Calculated properties

compound	space group	functional	result
Al3 Ca1 Ge2 La2 Pt1	Amm2	DFT (r2SCAN)	states at the Fermi level per eV per atom of its element (Ca 3d) 0.27; states at the Fermi level per eV per atom of its element (La 5d) 0.68; states at the Fermi level per eV per atom of its element (La 4f) 0.095; states at the Fermi level per eV per atom of its element (Pt 5d) 0.38; states at the Fermi level per eV per atom of its element (Al 3p) 0.34; states at the Fermi level per eV per atom of its element (Ge 4s) 0.057
Al1 Mn1 Mo1 Ru1	F-43m	DFT (r2SCAN)	states at the Fermi level 0.56 per eV per atom
Cl9 Mn2 Sr1 Tl3	P-3m1	r²SCAN+U+rVV10	mean Bader charge (Tl) 0.80 e; mean Bader charge (Sr) 1.61 e; mean Bader charge (Mn) 1.46 e; mean Bader charge (Cl) -0.77 e
K3PdSc2O6	C2/m	r²SCAN shifted to the HSE06 gap	refractive index at long wavelengths 2.04; electronic permittivity 4.18; refractive index at 589 nm 2.15; birefringence at long wavelengths 0.172; birefringence at 589 nm 0.229; onset of direct absorption at 1 per μm 2.60 eV
Bi2 Er1 I1 O4	P4/mmm	DFT (r2SCAN)	electron effective mass 0.24 electron masses
C5H4AgF3N2O3S	C2/c	r²SCAN+rVV10	hole mass (along b) 1.9 m_e; hole mass (along c) 25 m_e
Cu1 La3 Ru1	C2/m	DFT (r2SCAN)	mean Bader charge (La) 0.94 e; mean Bader charge (Ru) -1.66 e; mean Bader charge (Cu) -1.17 e
Ir7Zn5B3	Pmma	DFT (r2SCAN)	resistivity times mean free path along worst axis 47.7 ×10⁻¹⁶ Ω m²